Computed values

tetragonal Sr$_2$ZnTe$_2$F$_2$ in #115
functional: PBEsol
CBM effective mass: 0.23 mₑ

tetragonal ordered CuIn$_{0.5}$Ga$_{0.5}$S$_2$ in #121
functional: r2SCAN+D3(BJ)-ATM
CBM effective mass: 0.13 mₑ

orthorhombic YSc$_2$InN$_4$ in #47
functional: r2SCAN
CBM effective mass: 0.34 mₑ

triclinic ordered BaSn$_{0.75}$Ge$_{0.25}$O$_3$ in #1
functional: r2SCAN
CBM effective mass: 0.48 mₑ

monoclinic Pb$_6$SSe$_5$ in #12
functional: TASK
remark: doubtful
CBM effective mass: 0.19 mₑ

trigonal ordered LiBa$_{0.5}$Ca$_{0.5}$As in #164
functional: MS1
CBM effective mass: 0.46 mₑ

orthorhombic Pb$_2$GeSeTe$_2$ in #44
functional: r2SCAN
CBM effective mass: 0.15 mₑ

monoclinic Sr$_2$CAs$_2$BrI in #8
functional: GLLB-SC
remark: doubtful
CBM effective mass: 3.50 mₑ

monoclinic KNa$_2$TlBr$_3$Cl in #6
functional: SCAN
CBM effective mass: 0.75 mₑ

LiTiPdAl in F-43m
functional: SCAN
CBM effective mass: 1.85 mₑ

orthorhombic HgZn$_2$Te$_3$ in #44
functional: PBEsol
CBM effective mass: 0.04 mₑ

orthorhombic K$_3$F$_2$Br in #71
functional: LDA
CBM effective mass: 0.45 mₑ

orthorhombic ordered Cs$_{0.5}$Rb$_{0.5}$Mg$_{0.75}$Cd$_{0.25}$P in #42
functional: r2SCAN
CBM effective mass: 0.28 mₑ

rhombohedral LuIrF$_6$ in #148
functional: TM
remark: doubtful
CBM effective mass: 1.40 mₑ

ScInAl2N4 in P2/m
functional: TM
remark: doubtful
CBM effective mass: 0.56 mₑ

SrCaYAgSe4 in P2/m
functional: MS0
CBM effective mass: 0.47 mₑ

cubic Ba$_2$MgSeO$_6$ in #225
functional: mBEEF
CBM effective mass: 0.33 mₑ

trigonal MgCd$_3$Zn$_2$O$_6$ in #156
functional: HSE06
CBM effective mass: 0.25 mₑ

monoclinic ordered Sr$_{0.5}$Ca$_{0.5}$BiF$_5$ in #5
functional: PBEsol
CBM effective mass: 1.40 mₑ

trigonal ZrGe$_2$O$_6$ in #162
functional: r2SCAN+D3(BJ)-ATM
remark: doubtful
CBM effective mass: 0.90 mₑ

rhombohedral B$_{12}$AsP in #160
functional: PBEsol
CBM effective mass: 0.36 mₑ

rhombohedral ordered AgSn$_{0.5}$Ge$_{0.5}$Br$_3$ in #146
functional: PBEsol
CBM effective mass: 0.71 mₑ

rhombohedral Ba$_3$P$_2$S$_8$ (barium orthothiophosphate) in #166
functional: r2SCAN
CBM effective mass: 0.42 mₑ

triclinic AgMnInTe$_3$ in #1
functional: PBEsol
remark: doubtful
CBM effective mass: 0.15 mₑ